Simulation summary

Task: estimate the DFT-r2SCAN result for SrTa2O6 (space group P4/mmm).
Answer: ρ 7.35 g/cm³ and E_coh 7.13 eV atom⁻¹

Q: What does DFT-r2SCAN give for cubic Zr2C?
A: The ρ is 6.16 g/cm³, the formation energy ΔEcp relative to the most competing phases is -3 meV/atom, the E_coh is 7.07 eV atom⁻¹ and the density of states at the Fermi level is 0.29 per eV per atom.